DFT results

rock-salt InSe [Fm-3m]
functional: PBE+D3(BJ)
density: 6.460 g/cm^3
mean NN distance: 2.920 Å
lattice constant a: 5.841 Å
shortest distance between indium and a neighbouring atom: 2.920 Å
experiment: InSe (phase not stated): density = 5.55 g/cm³